DFT results

| crystal | space group | functional | plasma frequency [eV] | rms Fermi velocity [×10⁵ m/s] | resistivity times mean free path [×10⁻¹⁶ Ω m²] | lowest plasma frequency [eV] | highest plasma frequency [eV] | resistivity times mean free path along best axis [×10⁻¹⁶ Ω m²] |
|---|---|---|---|---|---|---|---|---|
| Cu4Sr3Si2 | C2/m, No. 12 | r2SCAN meta-GGA | 2.95 | 4.28 | 26.5 | 1.92 | 4.10 | 15.8 |
| SnZn5Ag6 | P2/m, No. 10 | r2SCAN meta-GGA | 7.00 | 11.0 | 11.7 | 6.88 | 7.12 | 11.4 |